DFT results

We ran r²SCAN on ScTi2B2N2 (R-3m) and found that its net magnetization is 0.00 μB/atom.

When TaWSi4 (P4/mmm) is calculated with r2SCANh, the net magnetization is 0.00 μB/atom.